- In2AlAs2Sb in I-4m2: mBEEF hole mass (harmonic mean over directions) 0.083 m_e
- Sr2MgS3 in #164: DFT (LDA) hole mass (harmonic mean over directions) 0.484 m_e
- Zn2SnSiO6 in #146: DFT (r2SCAN) (remark: doubtful) hole mass (harmonic mean over directions) 2.119 m_e
- Cs3OI in #221: DFT-PBEsol hole mass (harmonic mean over directions) 0.864 m_e, shear modulus (Hill average) 9.45 GPa, Young's modulus (Hill average) 23.87 GPa, elastic constant C11 33.97 GPa, elastic constant C12 8.23 GPa
- NaGaSnS4 in I-4: r²SCAN+SOC hole mass (harmonic mean over directions) 0.941 m_e
- Ca2OsO6 in #147: DFT (r2SCAN) (remark: doubtful) hole mass (harmonic mean over directions) 2.360 m_e
- MgCa2F6 in P-31m: r²SCAN+rVV10 hole mass (harmonic mean over directions) 2.150 m_e
- Zn2Hg2Se3Te in #156: TASK hole mass (harmonic mean over directions) 0.211 m_e
- MgP2 in #33: DFT-PBEsol hole mass (harmonic mean over directions) 0.788 m_e, shear modulus (Hill average) 21.40 GPa, Young's modulus (Hill average) 56.95 GPa, Poisson's ratio (Hill average) 0.331, longitudinal speed of sound in a polycrystal 6.371 km/s
- Cu2GaAlO4 in #164: DFT-PBEsol (remark: doubtful: two programs disagree under PBEsol) hole mass (harmonic mean over directions) 3.927 m_e
- K2PtF4Cl2 in #139: TPSS (remark: doubtful) hole mass (harmonic mean over directions) 2.205 m_e
- LiAgSO4 in #82: DFT-PBEsol (remark: doubtful) hole mass (harmonic mean over directions) 8.235 m_e
- Mg4STe3 in Pmn21: TPSS hole mass (harmonic mean over directions) 0.834 m_e
- SrZrV2O8 in #164: DFT-PBEsol (remark: doubtful: two programs disagree under PBEsol) hole mass (harmonic mean over directions) 1.994 m_e
- LiHgBr3 in C2/m: rVV10 hole mass (harmonic mean over directions) 1.018 m_e
- Mg6SnS8 in #225: TM hole mass (harmonic mean over directions) 0.786 m_e